Calculated properties

bare (10-10) surface of AlN, ordered monolayer of the carboxylic acid C7HF5O2 (R-COOH → RCOO* + H*, R = pentafluorophenyl, H* on a surface anion), surface density 2.59 molecules per nm², 2 in each cell
functional: rev-vdW-DF2
remark: not checked against measurements
per-molecule reaction energy ΔEr (from the uncoated surface and gaseous reactant, ΔEr < 0 favorable): -4.85 eV
energy change per unit area on reaction of the gas with the uncoated surface (negative if energy is released): -12.6 eV/nm²